First-principles data

Ge/In<sub>0.625</sub>Al<sub>0.25</sub>Ga<sub>0.125</sub>P interface grown on Ge(110) / HSE06 + SOC (remark: this method failed a lab check: barrier for electrons) / electron barrier from the first layer into the second 0.263 eV